DFT results

We ran HSE06 on As on the O site (As(O)) in yttrium orthovanadate (No. 141) (substitution level 1/24) (remark: doubtful: it includes the strain energy of another functional's geometry) and found that its substitution energy is 7.37 eV. When S on the As site (SAs) (site 1 of 3) in Pt4SrAs6 (No. 15) (substitution level 1/24) is calculated with MS0 (remark: doubtful: it includes the strain energy of another functional's geometry), the substitution energy is 0.87 eV. When Pb on the Sn site (PbSn) in SnGa3Pt4Sr2 (No. 115) (substitution level 1/4) is calculated with mBEEF (remark: doubtful: it includes the strain energy of another functional's geometry), the substitution energy is 0.87 eV. When Ru on the Ir site (RuIr) in IrLa2Ge3 (No. 191) (substitution level 1/4) is calculated with r2SCAN+D3(BJ)+SOC, the substitution energy is 0.89 eV. When Sb substituting for P in wurtzite BP (P63mc) (1 in 36) is calculated with LDA (remark: doubtful: it includes the strain energy of another functional's geometry), the substitution energy is 2.63 eV. We ran PBEsol on Pt on the Ni site (PtNi) (12-fold site) in ordered Ni2Ge0.5Si0.5 (No. 99) (substitution level 1/16) and found that its substitution energy is 0.36 eV. When Ag substituting for Mg in Mg2Sn2P3As (C2) (1 in 12) is calculated with TM (remark: doubtful: it includes the strain energy of another functional's geometry), the substitution energy is 2.37 eV. We ran LDA on Ti on the Nb site (TiNb) (site 1 of 6) in ordered NbAs0.25P0.75 (No. 25) (substitution level 1/16) (remark: doubtful: it includes the strain energy of another functional's geometry) and found that its substitution energy is -0.12 eV. When Sr on the Ca site (SrCa) (4-fold site) in PdCa4N2 (No. 63) (substitution level 1/16) is calculated with r2SCAN+SOC (remark: doubtful: it includes the strain energy of another functional's geometry), the substitution energy is 0.21 eV. We ran HSE06 on Sb on the Cd site (SbCd) in Cd2BaK2Te4 (No. 2) (substitution level 1/6) (remark: doubtful: it includes the strain energy of another functional's geometry) and found that its substitution energy is 2.07 eV. When Br on the S site (BrS) (next to 1 Ag, 2 Y and 1 Zr) in ZrAgYS4 (No. 74) (substitution level 1/16) is calculated with SevenNet-l3i5 (machine-learned potential), the substitution energy is -0.15 eV. When Sn on the In site (SnIn) (site 2 of 2) in ordered Y3In0.75Al0.25 (No. 123) (substitution level 1/6) is calculated with PET-OMat-S (machine-learned potential), the substitution energy is -0.58 eV. When Cd on the Al site (CdAl) (5-fold site) in Al3MgBa2Ge4 (No. 21) (substitution level 1/9) is calculated with PBEsol, the substitution energy is 0.08 eV. We ran PET-OMat-S (machine-learned potential) on Ga substituting for Cd in wurtzite CdTe (P63mc) (1 in 18) and found that its substitution energy is 0.61 eV. When Bi on the Te site (BiTe) (next to 2 Cd and 2 Zn) in ordered Cd0.25Zn0.75Se0.5Te0.5 (No. 38) (substitution level 1/8) is calculated with HSE06, the substitution energy is 2.18 eV. When K on the Na site (KNa) (site 4 of 4) in MgNa4Ge2Se6 (No. 5) (substitution level 1/8) is calculated with MS-PBEl (remark: doubtful: it includes the strain energy of another functional's geometry), the substitution energy is 0.07 eV.